crystal & space group & case & theory & remark & magnetic moment [μ_B/atom] & expt. \\
\hline
MnSnSe3 & R3 & -1% uniaxial strain along [0001] & r2SCAN meta-GGA & - & 0.76 & - \\
Fe2CoNi & #10 & -2.4% biaxial strain parallel to (100) & AM05 & - & 1.90 & - \\
cubic Heusler Mn3Ge & #225 & - & DFT (PBEsol) & doubtful & 0.26 & Mn3Ge (D0_22, I4/mmm): saturation moment per atom = 0.23 μB (298 K, composition Mn3.4Ge) \\
hexagonal close-packed thulium & - & +3% biaxial strain parallel to (0001) & DFT (PBE) & - & 1.14 & unstrained Tm (P63/mmc): saturation moment per atom = 7.14 μB (extrapolated to 0 K) \\
manganese(II) chromite (MnCr2O4) & #109 & -1.5% biaxial strain parallel to (100) & DFT (PBEsol) & - & 0.00 & unstrained MnCr2O4 (spinel, Fd-3m): saturation moment per atom = 0.171 μB \\
MnFeCoPd & #38 & - & DFT (PBEsol) & - & 2.19 & - \\
CaVF7 & #11 & - & PBE+U & - & 0.00 & - \\
BaB2VO6 & #148 & - & PBE+U & - & 0.10 & - \\
W4CoNi & #166 & under 9 GPa & DFT (PBE) & - & 0.15 & - \\
PVO4 & #65 & - & HSE03 & - & 0.00 & - \\
La2CoAlO6 & #123 & under biaxial strain of +2% in the (100) plane, other dimensions fixed & DFT (PBE) & doubtful: the k-mesh, or the interpolation on it, may be too coarse & 0.02 & - \\
MnCr2CGe & I4/mcm & - & DFT (PBE) & - & 0.67 & - \\
CoNiO2 & #166 & uniaxially strained by -0.75% along [0001] & DFT (PBEsol) & - & 0.25 & - \\
MgMn & #221 & - & DFT (PBEsol) & - & 0.00 & - \\
RhCoAl2 & #12 & - & DFT (PBEsol) & not the ground state & 0.16 & - \\
FePb2TaO6 & Fm-3m & - & DFT (PBE) & not the ground state & 0.50 & - \\